Formula; Symmetry; Method; Result
Sc3Ni4As4; Immm; DFT (r2SCAN); "average Bader volume of Sc 10.7 Å^3; average Bader volume of Ni 12.6 Å^3; average Bader volume of As 20.2 Å^3"
Sr4InS5; I4; r²SCAN+rVV10; "reflectance trough wavelength 400 nm; reflectivity at the dip 17 %"
HfNb; P21/m; DFT (r2SCAN); "reflectance trough wavelength 440 nm; reflectivity at the dip 47 %"
InAgPdLa; R3m; DFT (r2SCAN); "ratio of absorption cross-section to particle volume for a small sphere suspended in water at wavelengths of 400 to 700 nm 25 μm²/μm³; ratio of absorption cross-section to particle volume for a small sphere suspended in water at wavelengths of 700 to 1350 nm 5.8 μm²/μm³"
V₆P₇O₂₄; P2₁/m; r²SCAN+U; "V 3d PDOS per atom integrated over occupied states 3.3; band center ε_3d − E_F of occupied V states -1.22 eV; P 3p PDOS per atom integrated over occupied states 0.9; band center ε_3p − E_F of occupied P states -7.96 eV; O 2p PDOS per atom integrated over occupied states 4.8; band center ε_2p − E_F of occupied O states -5.85 eV"
C₉H₉N₃O₂S₂; P1̄; r²SCAN+rVV10; "hole effective mass along a direction 10° from [11̄1] 3.5 m_e; hole effective mass along a direction 20° from [101̄] 4.8 m_e; hole effective mass along a direction 8° from [110] 11 m_e"
AlInBa; C2/m; DFT (r2SCAN); "imaginary dielectric function ε_2 (interband only) at 0.5 eV 24; imaginary dielectric function ε_2 (interband only) at 0.75 eV 21; imaginary dielectric function ε_2 (interband only) at 1 eV 24; imaginary dielectric function ε_2 (interband only) at 1.25 eV 28; imaginary dielectric function ε_2 (interband only) at 1.5 eV 31; imaginary dielectric function ε_2 (interband only) at 2 eV 29"
Zn₂Na₂TeO₆; C2/m; DFT (r2SCAN); elastic constant C46 -2.6 GPa
Be₃(AsO₄)₂·2H₂O; C2/c; DFT (r2SCAN); "V_zz(As) 7.07 ×10²¹ V/m²; EFG asymmetry parameter η at the As site 0.43; magnitude of the As quadrupole coupling constant 53.1 MHz; highest As NQR frequency 27.4 MHz"
KSbO₂; C2/c; DFT (r2SCAN); "magnitude of the Sb quadrupole coupling constant 507 MHz; highest Sb NQR frequency 144 MHz; V_zz(O) 7.81 ×10²¹ V/m²; EFG asymmetry parameter η at the O site 0.37; magnitude of the O quadrupole coupling constant 4.83 MHz; highest O NQR frequency 1.41 MHz"
EuPdTl2; Cmcm; DFT (r2SCAN); ΔH_f -0.50 eV per atom
Fr₂GeCl₄; I4/mmm; r²SCAN + SOC; "spin splitting of the valence band 0.00 meV; VB spin-splitting coefficient α 0.00 eV Å; conduction-band spin splitting Δ_c 0.00 meV; linear spin-splitting coefficient of the conduction band 0.00 eV Å"
CaAsS₃; P2₁/c; DFT (r2SCAN); computed E_g 2.51 eV
NpIn₂NaBr₆; R3; r²SCAN+U; magnetization 0.13 T
Pd₂NbTaB₂; Amm2; DFT (r2SCAN); "imaginary dielectric function ε_2 (interband only) at 3 eV 20; imaginary dielectric function ε_2 (interband only) at 5 eV 9.8"
vacancy-ordered double perovskite SnK₂Cl₆; Fm3̄m; r²SCAN+rVV10; electron effective mass m* 0.47 m_e
Cu₂LuNaP₂; P3̄m1; DFT (r2SCAN); "N_5d(E_F) of Lu in states/(eV·Lu atom) 0.27; N_4f(E_F) of Lu in states/(eV·Lu atom) 0.001; N_3d(E_F) of Cu in states/(eV·Cu atom) 0.041; N_3p(E_F) of P in states/(eV·P atom) 0.094"
Ir₃Ni₄; I4/mmm; DFT (r2SCAN); ΔH_f 0.06 eV per atom
CrCdO₃; P1̄; r²SCAN+U; local magnetic moment on Cr 1.72 μ_B
SnCu₄Sc; F4̄3m; DFT (r2SCAN); "Sn 5p PDOS per atom integrated over occupied states 3.4; band center ε_5p − E_F of occupied Sn states -4.12 eV"
CeAu2In; Fm-3m; DFT (r2SCAN); mean imaginary part of the interband dielectric function from 800 to 2500 nm 46
Sc₂Ba₃TeO₉; P6₃mc; DFT (r2SCAN); "effective mass of holes in the a–b plane 2.0 m_e; m_h* along c 4.3 m_e"
SnRu₂Ce₂; Cmmm; DFT (r2SCAN); ΔH_f -0.56 eV per atom
TiFe2Al5; I4/mmm; DFT (r2SCAN); "elastic constant C11 189 GPa; elastic constant C12 106 GPa; elastic constant C13 81.2 GPa; elastic constant C33 203 GPa; elastic constant C44 98.0 GPa; elastic constant C66 119 GPa"